{"compound": "Sr₂InVS₆", "space_group": "Pmm2", "method": "DFT-PBEsol", "longest distance from V to its first shell of neighbours [Å]": 2.414}